Calculated properties

1. SiO2/Si(001), Si atom (bonded to 3 O at 1.62 to 1.63 Å and 1 Si at 2.40 Å; 1.3 Å from the defect's centre; 2.4 Å into the amorphous SiO2 from the interface) at an O vacancy (charge 0; 1.4 Å into the amorphous SiO2 from the interface) in a stack: PBEsol ΔSCF on HSE06 geometries (remark: atoms' shifts narrowly missed their lab check; one small model of the interface; the frozen core made Si's shifts 12% too large in test molecules) ΔEB(Si 2p) relative to the same atom in the defect-free system -0.82 eV, initial-state term of ΔEB(Si 2p) relative to the same atom in the defect-free model -0.08 eV, final-state relaxation contribution to the Si 2p BE shift vs. the same atom with no defect -0.74 eV